First-principles data

Compound	Case	Functional	Remark	Molecular E_ads, negative for exothermic adsorption [eV]
amorphous HfO2 surface with an OH density of 6.7 nm⁻²	benzenethiol adsorbed, 1.19 nm² surface unit cell	r²SCAN+rVV10	not checked against measurements; one patch of a glass that a learned potential made	-1.06
W(110) (clean surface)	tetrakis(tert-butoxo)hafnium adsorbed on a full inhibitor layer of ethanol (bound by EtOH → C2H5O* + ½ H2; 6.7 per nm²), 1.48 nm² surface unit cell	rev-vdW-DF2//r²SCAN+rVV10	not checked against measurements	-0.69
amorphous SiO2 with 4.1 OH per nm²	bis(cyclopentadienyl)dimethylhafnium adsorbed on a full inhibitor layer of butylphosphonic acid (bound by BuPO3H2 + OH* → PC4H10O3* + H2O; 3.4 per nm²), 1.45 nm² cell	ωB97M-V//r²SCAN+rVV10	not checked against measurements; one patch of a glass that a learned potential made; the slab has a lower form	-0.98
Ru(0001) (clean surface)	HfCl4 adsorbed on a full inhibitor layer of ethanethiol (bound by EtSH → C2H5S* + ½ H2; 6.3 per nm²), 1.57 nm² surface unit cell	r²SCAN+rVV10	not checked against measurements	-0.41
amorphous Al2O3 surface with an OH density of 7.2 nm⁻²	Mo(CO)6 adsorbed on a full inhibitor layer of acetic acid (bound by AcOH + OH* → C2H3O2* + H2O; 5.4 per nm²), less one molecule per cell,, 1.11 nm² surface unit cell	ωB97M-V//r²SCAN+rVV10	not checked against measurements; one patch of a glass that a learned potential made; the reference layer relaxed to a lower form; the slab has a lower form	-0.79
amorphous Si3N4 surface with 4.3 NH2 nm⁻² and 4.3 NH nm⁻²	WF6 adsorbed on a full inhibitor layer of acetic acid (bound by AcOH + NH2* → C2H3O2* + NH3; 4.3 per nm²), less one molecule per cell,, 1.16 nm² surface unit cell	r²SCAN+rVV10	not checked against measurements; one patch of a glass that a learned potential made; the slab has a lower form	-0.84
bare TiN(100) surface	acetylacetone (enol) adsorbed, 1.16 nm² surface unit cell	optB88-vdW//r²SCAN+rVV10	not checked against measurements	-1.95